{"compound": "WTa7", "space_group": "Cmmm, No. 65", "method": "r2SCAN meta-GGA", "cell volume per atom [Å³/atom]": 18}